Computed values

LiZrRhSi (F-43m); HSEsol; compression modulus: 169 GPa
Re1 S8 Ti2 V1 (No. 44); r2SCAN+D3(BJ); mean density of states in a window of roughly ±0.4 eV centred on E<sub>F</sub>: 0.272 states/eV per atom; polycrystalline shear modulus in the Voigt-Reuss-Hill approximation: 30.33 GPa; E<sub>VRH</sub>: 76.48 GPa; Poisson's ratio ν<sub>H</sub> in the Hill approximation: 0.261
Bi<sub>8</sub>Te<sub>3</sub> (R-3m), -3% uniaxial strain along [0001]; rev-vdW-DF2; E<sub>strained</sub> − E<sub>unstrained</sub>: 3.012 meV/atom; σ<sub>uniaxial</sub> (tensile > 0): -0.932 GPa
In<sub>2</sub>Al<sub>4</sub>As<sub>3</sub>Bi<sub>3</sub> (P3m1); GGA-PBEsol; formation enthalpy: -0.06 eV atom⁻¹
Bi2S2Te (I4/mmm); TPSS; mean density of states in a window of roughly ±0.2 eV centred on E<sub>F</sub>: 0.373 states/eV per atom
Al<sub>4</sub>NPAs<sub>2</sub> (P-4m2); GGA-PBEsol; longitudinal wave velocity of the polycrystalline aggregate: 6.738 km s⁻¹; polycrystalline transverse sound velocity: 3.709 km s⁻¹; Debye temperature Θ<sub>D</sub> from the average sound velocity: 466.7 K
Mn<sub>3</sub>NP (Cmcm); MACE-MPA-0 (machine-learned potential); average volume per atom: 10.3 Å3/atom
stannite Cu<sub>2</sub>ZnGeSe<sub>4</sub> (I-42m); r²SCAN; formation enthalpy: -0.43 eV atom⁻¹